r2SCAN predicts that Ba2Zn4Sn3Ge (P-4m2) has a n(Sn 5p) per atom summed over filled states of 3.8, an E_F-referenced center of mass of the occupied Sn 5p partial DOS of -2.41 eV, a n(Ge 4s) per atom summed over filled states of 1.8, an E_F-referenced center of mass of the occupied Ge 4s partial DOS of -8.04 eV, a n(Ge 4p) per atom summed over filled states of 3.4 and an E_F-referenced center of mass of the occupied Ge 4p partial DOS of -2.58 eV.
r2SCAN gives CaScPt (Pnma) a n(Sc 3d) per atom summed over filled states of 1.9, an E_F-referenced center of mass of the occupied Sc 3d partial DOS of -2.08 eV, a n(Pt 5d) per atom summed over filled states of 9.2 and an E_F-referenced center of mass of the occupied Pt 5d partial DOS of -3.58 eV.
r2SCAN+rVV10 predicts that AuSbBr4 (C2/c) has a n(Au 5d) per atom summed over filled states of 9.7, a gold 5d band centre (filled states only, valence band top at zero) of -2.06 eV, a n(Sb 5s) per atom summed over filled states of 2.0, an antimony 5s band centre (filled states only, valence band top at zero) of -7.86 eV, a n(Sb 5p) per atom summed over filled states of 2.1 and a n(Br 4p) per atom summed over filled states of 5.3.
r2SCAN gives Ti3InN (C2/m) a n(N 2p) per atom summed over filled states of 4.1 and an E_F-referenced center of mass of the occupied N 2p partial DOS of -5.44 eV.
r2SCAN gives PdBr3F (C2/m) a n(Pd 4d) per atom summed over filled states of 8.5, an E_F-referenced center of mass of the occupied Pd 4d partial DOS of -3.15 eV, a n(Br 4p) per atom summed over filled states of 5.0, an E_F-referenced center of mass of the occupied Br 4p partial DOS of -2.90 eV, a n(F 2p) per atom summed over filled states of 5.6 and an E_F-referenced center of mass of the occupied F 2p partial DOS of -3.32 eV.
r2SCAN gives Ba2Ga3Al (Cm) a n(Al 3p) per atom summed over filled states of 2.4 and an E_F-referenced center of mass of the occupied Al 3p partial DOS of -2.65 eV.
r2SCAN predicts that AmTeO5 (P-1) has a n(Am 6d) per atom summed over filled states of 1.3, an americium 6d band centre (filled states only, valence band top at zero) of -3.57 eV, a n(Am 5f) per atom summed over filled states of 5.8, an americium 5f band centre (filled states only, valence band top at zero) of -1.22 eV, a n(Te 5s) per atom summed over filled states of 0.7 and a tellurium 5s band centre (filled states only, valence band top at zero) of -9.97 eV.
r2SCAN+rVV10 predicts that CsDyCdTe3 (Cmcm) has a n(Cs 5p) per atom summed over filled states of 6.0, a cesium 5p band centre (filled states only, valence band top at zero) of -8.54 eV, a n(Dy 5d) per atom summed over filled states of 1.9, a n(Cd 4d) per atom summed over filled states of 10, a cadmium 4d band centre (filled states only, valence band top at zero) of -8.56 eV and a n(Te 5s) per atom summed over filled states of 1.8.
r2SCAN gives ScPd2Au2 (C2/m) a n(Sc 3d) per atom summed over filled states of 1.7, an E_F-referenced center of mass of the occupied Sc 3d partial DOS of -2.76 eV, a n(Pd 4d) per atom summed over filled states of 9.4, an E_F-referenced center of mass of the occupied Pd 4d partial DOS of -2.61 eV, a n(Au 5d) per atom summed over filled states of 9.7 and an E_F-referenced center of mass of the occupied Au 5d partial DOS of -4.62 eV.
r2SCAN predicts that Rb2Sn2O3 (R-3m) has a n(Rb 4p) per atom summed over filled states of 6.0, a rubidium 4p band centre (filled states only, valence band top at zero) of -11.47 eV, a n(Sn 5s) per atom summed over filled states of 1.3, a tin 5s band centre (filled states only, valence band top at zero) of -5.37 eV, a n(Sn 5p) per atom summed over filled states of 1.4 and a tin 5p band centre (filled states only, valence band top at zero) of -3.48 eV.
r2SCAN gives YSc5Cu6 (Immm) a n(Y 4d) per atom summed over filled states of 2.5, an E_F-referenced center of mass of the occupied Y 4d partial DOS of -2.07 eV, a n(Sc 3d) per atom summed over filled states of 1.9, an E_F-referenced center of mass of the occupied Sc 3d partial DOS of -1.87 eV, a n(Cu 3d) per atom summed over filled states of 9.7 and an E_F-referenced center of mass of the occupied Cu 3d partial DOS of -3.33 eV.
r2SCAN gives BaAu5Ga2 (Pnma) a n(Ba 5p) per atom summed over filled states of 6.0, an E_F-referenced center of mass of the occupied Ba 5p partial DOS of -13.67 eV, a n(Au 5d) per atom summed over filled states of 9.7, an E_F-referenced center of mass of the occupied Au 5d partial DOS of -4.68 eV, a n(Ga 4s) per atom summed over filled states of 1.4 and an E_F-referenced center of mass of the occupied Ga 4s partial DOS of -6.83 eV.